SrGeMoO5 (C2/c) by r2SCAN+U shifted to the HSE06 gap => ε$_{∞}$ 6.11, optical birefringence (λ → ∞) 1.307, Δn at 589 nm 1.321, optical absorption edge at 1 μm⁻¹ (direct transitions only) 1.29 eV, theoretical absorption threshold measured from the band-gap energy 0.02 eV, optical absorption edge at 10 μm⁻¹ (direct transitions only) 1.29 eV